| Formula | Symmetry | Functional | Result |
|---|---|---|---|
| Sc3SiTe2 | No. 12 | r²SCAN | theoretical density 4.84 g/cm³; E_hull (compound itself excluded from the hull) 3 meV per atom; cohesive energy per atom 4.75 eV atom⁻¹; density of states at the Fermi level 0.43 per eV per atom |
| V4Mn3Os | No. 47 | OFR2 | theoretical density 9.63 g/cm³; density of states at the Fermi level 0.48 per eV per atom |